Computed values

| Formula | Symmetry | Functional | Formation energy from the elements [eV per atom] |
|---|---|---|---|
| Li2InHP2O8 | P2_1 | DFT-r2SCAN | -2.28 |
| Ga2MgPbN4 | I-42m | DFT-r2SCAN | -0.29 |